PBEsol run on single Mo atom adsorbed on Ru(10-10) finished: adatom–Ru bond length (shortest) at the lowest-barrier diffusion transition state = 2.26 Å, adatom z coordinate at the saddle point of the easiest hop, with the clean surface's topmost atom at z = 0 = 1.39 Å, atoms-in-molecules (AIM) charge at the saddle point of the minimum-barrier hop = 0.47 e, absolute value of the Hirshfeld-projected spin moment on the adatom, easiest-hop TS = 0.00 μ_B